| formula | space group | system | functional | result |
|---|---|---|---|---|
| Cd3STe2 | P3m1 | (11-20) surface, 11.1 Å film | WC | ionization potential (IP) 5.3 eV |
| GeSi9Sn2 | P3m1 | Al_{Ge}, 1 in 4 | r²SCAN+SOC | density of electronic states g(E) within roughly 0.4 eV on either side of the Fermi level 0.086 states/eV per atom |